DFT results

Compound; Symmetry; Case; Method; Volume [Å³/atom]
RuNiSi2; P4/mmm, No. 123; external pressure of 3 GPa; PBE; 12